First-principles data

Compound & Space group & System & Functional & Remark & Result \\
\hline
vacancy-compensated Ga-doped Pca2₁ ZrO2, Ga on 6.25% of cation sites and vacancies on 1.56% of O sites & - & film constrained in plane to the (111) net of the polar phase, biaxially strained by +2%, own lowest-energy orientation, alloy modeled by one Zr30Ga2O63 SQS & DFT (PBEsol) & not checked against measurements & computed bandgap energy (counting any defect levels) 3.54 eV \\
bulk LaCl3 & P63/m & etch reaction LaCl3(s) + 2 HBr(g) → LaClBr2(g) + 2 HCl(g) & rev-vdW-DF2//r2SCAN+rVV10 & only r2SCAN+rVV10 has a lab check's verdict & overall reaction energy per removed atom 3.11 eV \\
the aqueous cleavage of the B-N bond of B(NH2)2-NHB(NH2)2 (a cluster model of boron nitride) by F⁻ & - & 3 further explicit waters, etchant at 1 mol/L, associative path & ωB97M-V/C-PCM//B3LYP-D4 & this method missed its lab check & ΔG_PC relative to isolated reactants (T = 25 °C) 61.0 kJ/mol \\
o-ZrO2 (Pca2₁, polar) & - & in-plane lattice fixed to the polar phase's (101) plane at -2% biaxial strain, most stable orientation of this phase & r2SCAN+rVV10 & not checked against measurements & computed bandgap energy 4.40 eV \\
amorphous indium gallium zinc oxide with an atomic ratio of In:Ga:Zn = 3:2:1 & - & O atom (neighbours Ga at 1.82 Å (which has 4 O), In at 2.15 Å (4 O), Zn at 2.16 Å (5 O), Zn at 2.28 Å (4 O); 2.67 Å from the defect) at an O vacancy with one H 2.8 Å away (charge 0; as H on metal; the missing O was bonded to 1 In, 1 Ga and 2 Zn; the metals nearest to the vacant site are Ga at 2.0 Å, In at 2.0 Å, Zn at 2.2 Å, Zn at 2.5 Å and In at 3.6 Å) & HSE06 on r2SCAN geometries & not checked against measurements; a learned potential made the glass; it may ionize in a larger cell; this form is never the stable one in HSE06 & isotropic ¹⁷O hyperfine constant a_iso -38.9 MHz; oxygen-17 principal hyperfine parameter A of smallest magnitude -30.9 MHz; intermediate-magnitude principal value of the ¹⁷O hyperfine tensor -31.1 MHz; principal ¹⁷O HFCC (largest in magnitude) -54.7 MHz \\
ordered Mg0.25Zn0.75Se & P-43m & point defect Ge_Zn, alloy with an ordered atomic arrangement & DD-RSH-CAM & a charge may not be stable & ZPL of the conduction-band-to-defect transition (initial charge state +2) 1.71 eV; d_FC (electron capture, initial charge state +2) 0.69 eV; ⟨ħω⟩ (e⁻ capture, initial q = +2) 26 meV; lower limit of the Huang-Rhys parameter for electron capture at q = +2 26.7; configuration-coordinate crossing-point barrier for electron capture by the +2 charge state 0.37 eV; emission peak energy for radiative electron capture in charge state +2 1.02 eV \\
aqueous conversion of [Sn(CH2N5)(OH)(H2O)2] (distorted seesaw, singlet, ligand bound by 1 ring N) to [Sn(CH2N5)(OH)(H2O)] (trigonal pyramidal, singlet, ligand bound by 1 ring N) & - & balanced by liquid water; ligand, in any protonation state: 5-aminotetrazolate & r2SCAN-D4/SMD//B3LYP-D4 with no outer waters & not checked against measurements & standard Gibbs free energy change at 25 °C -3.9 kJ/mol \\
Co & P6_3/mmc & cleavage along a (0001) plane doped with V at Co sites, vanadium sheet concentration 4.78/nm², equivalent to 1 in every 4 primitive planar cells, neutral supercell, split at an interlayer distance of 1.98 Å & DFT (PBEsol) & not checked against measurements & relative change in cohesive strength (peak traction) vs. the pure crystal 0.7 % \\
zinc-blende SZn & F-43m & point defect F_S & r2SCAN with HSE06 band edges & the host's gap may be too narrow; this method missed its lab check & (+/−) CTL above the VBM 2.54 eV; (+/−) CTL below the CBM 0.83 eV \\
the reaction CCHCHC* → CHCHC* + C* on Pt(111) & - & - & rev-vdW-DF2 & not checked against measurements & reaction energy for separately adsorbed reactants and products 0.48 eV \\
hexagonal La2O3 & - & point defect Ta_i, at the global minimum of its migration energy profile & DFT (PBEsol) & a rival form or path lies close; the supercell may bias an open shell's anisotropy; not checked against measurements & algebraically smallest eigenvalue of P_ij, the elastic dipole tensor, in the +2 charge state with E_F at the valence-band edge (positive if the crystal expands) 5.9 eV; P_2 (principal elastic dipole components ordered P_1 ≤ P_2 ≤ P_3, positive = expansive), q = +2, E_F = E_VBM 5.9 eV; largest principal value of the elastic dipole tensor in charge state +2 with the Fermi level at the VBM (positive for lattice expansion) 16.0 eV \\
ordered Hf0.5Zr0.5O2 & Pc & point defect Ta_Hf, polar orthorhombic phase, Hf and Zr in alternate (001) planes, charge 0, spin 1/2, about C1 symmetry, nucleus: Ta with 7 O at 2.03 to 2.27 Å, part of the defect and with the most spin & r2SCAN on HSE06 geometries & transition-metal guests' couplings missed their lab check; the orbital term is left out, and may be large; the isotropic part lacks core polarization; in a test radical the isotropic part was over 25% off the all-electron value & dipolar hyperfine coupling constant of ¹⁸¹Ta (T in A∥ = a_iso + 2T) -62.1 MHz \\
RuSi & Pm-3m & Sc migration by the vacancy mechanism, on Ru's site, paired with a vacancy of Ru & r2SCAN meta-GGA & not checked against measurements; an upper bound; activation energies built on it missed their lab check & 3D migration barrier 3.54 eV; energy of the highest solute–vacancy exchange transition state above the lowest-energy solute–vacancy pair 2.37 eV \\
amorphous HfAl2O5 & - & reaction Al-O + H2 → Al-H + H-O of one molecule with one Al-O bond, at one 1.79 Å bond picked as typical, with the attacked Al bonded to 4 O, and the leaving O to 1 Al and 2 Hf at angles of 120° and 128° to the bond & PBE0-D3(BJ) on r2SCAN+rVV10 geometries & barely checked against measurements; a learned potential made the glass; other bonds change too; probably about 0.2 eV too low, to judge by coupled cluster on molecules; the search is unsure in glasses with a metal; the attacked bond doesn't fully break & barrier height ΔE‡ relative to the infinitely separated molecule and glass 2.38 eV; energy barrier relative to the most stable pre-reaction complex at the bond 2.21 eV \\
O(2×2)/Ru(0001) surface with hcp-site O at 1/4 ML coverage & - & C atom (in C2H5Zn; bonded to 3 H and C) of reacted ZnEt2 (split into C2H5Zn (on Ru) and C2H5 (on Ru)), coverage = 0.57/nm2 & r2SCAN+rVV10 & other products may be lower & min. C-H bond distance 1.09 angstrom; length of the longest carbon–hydrogen bond 1.10 angstrom; bond distance R(C–C) 1.53 angstrom; vertical distance above the highest heavy atom of the adsorbate-free surface 2.8 angstrom \\
GaN & - & Be_Ga-Sc_Ga associate, charge 0, Cs symmetry, local vibrational mode: the 2nd highest of 5 & HSE06 at r2SCAN's lattice & - & harm. freq. 802 cm-1 \\
the aqueous cleavage of the Ge-Si bond of GeH2(SiH3)-SiH3 (a cluster model of SiGe) by HF2⁻ & - & 4 further explicit waters, etchant at 1 mol/L, direct path with no adduct & r2SCAN-D4/SMD//B3LYP-D4 & this method missed its lab check; ωB97M-V's barriers for Ge and SiGe are far above those from measured etch rates & largest free energy barrier at 25 °C measured from the reactants or any preceding minimum 152.5 kJ/mol; log10 of the Eyring rate constant per bond (s⁻¹) at 25 °C and 1 M etchant -13.9 \\
amorphous In-Ga-Zn oxide (In:Ga:Zn = 1:3:2) & - & In atom (with a share of the trapped electrons; neighbours O at 2.15, 2.20, 2.31 and 2.61 Å; nearest metal In at 2.87 Å; 5.34 Å from the defect) at interstitial H (charge -1; as a hydroxyl; nearest metals Ga at 2.4 Å, Zn at 2.5 Å, In at 2.6 Å, Zn at 2.8 Å and Zn at 2.8 Å) & r2SCAN meta-GGA & a learned potential made the glass; metals trap two of the electrons, and in HSE06 such forms are almost never as stable as charge +1 & increase in s-electron count within the atomic sphere relative to the same atom without the defect 0.21 \\
reaction W((CH3)3CN)2(N(CH3)2)2* → W(CH3C(CH2)(CH3)N)((CH3)3CN)(N(CH3)2)2* + H* on Si-terminated tetragonal WSi2(112) & - & - & harmonic transition-state theory on RPBE//rev-vdW-DF2 & - & log10 of the forward rate constant in s⁻¹ at 200 °C -6.2; log10 of the forward rate constant in s⁻¹ at 300 °C -2.9; log10 of the forward rate constant in s⁻¹ at 400 °C -0.6; base-10 logarithm of the per-site reverse rate constant in s⁻¹ at 300 °C and unit coverages -4.5; log10 of the reactive sticking coefficient at 300 °C -26.9 \\
aqueous conversion of [Hf(C7H5O2)(OH)3(H2O)2] (distorted pentagonal bipyramidal, singlet, ligand bound by 2 carboxyl O) to [Hf(C7H5O2)(OH)3(H2O)] (octahedral, singlet, ligand bound by 2 carboxyl O) & - & balanced by liquid water; ligand, in any protonation state: benzoate & r2SCAN-D4/SMD//B3LYP-D4 with no outer waters & not checked against measurements & standard Gibbs free energy change at 25 °C -4.5 kJ/mol \\
isolated Al(ads) at step B (triangular microfacet) of Pd(111) & - & - & DFT (PBEsol) & the same calculation in r2SCAN+rVV10 missed its lab check on metal adatoms; the adatom is metastable, as it's lower once it enters or rearranges the surface; the program warned about an electronic state & adatom binding energy at the foot of the step, relative to the free atom (negative if bound) -5.992 eV \\
H-Si(110) surface with each top Si atom singly terminated & - & etch step (*Si)SiH3 + *Si-H → *Si-*Si + SiH4(g) (SiH4 leaving, with a neighbour's H; once the site has reacted with 2 H2), A_cell = 1.25 nm² & r2SCAN+rVV10 & may include the relief of strain in an etched pit & ZPE correction to the reaction energy, separated products -0.09 eV \\
zinc-blende GaAs & F-43m & S on As's site next to a vacancy of Ga, charge 0, spin 1, about Cs symmetry, nucleus: As with 4 Ga at 2.45 to 2.48 Å, 4.09 Å from the atom with the most spin, mean of 2 alike & DD-PBE0 on HSE06 geometries & the ground state is unsure & ⁷⁵As NQCC 14.0 MHz; site spin magnetisation (Voronoi-cell integration) 0.046 electrons \\
a-Si2N2O with coverages of 1.7 nm⁻² for NH2, 3.4 nm⁻² for OH and 3.4 nm⁻² for NH & - & etch step (*N)(*O)2Si(NH2) + HF(g) → (*O)2SiF(NH2) + *NH (HF breaking the Si-N back bond, with a neighbouring group of the surface as the proton's relay), Si center, neighbors before reaction O (1.63 Å), O (1.64 Å), N (1.71 Å) and N (1.72 Å), scission of the 1.72 Å bond, 1.18 nm² cell & HSE06-D3(BJ)//r2SCAN+rVV10 & not checked against measurements; its edge-sharing tetrahedra may be unusually reactive; one patch of a glass that a learned potential made; one site of one small amorphous model; the surface is metastable, as it has a lower form & relative energy of the product (separated reactants = 0) -0.42 eV \\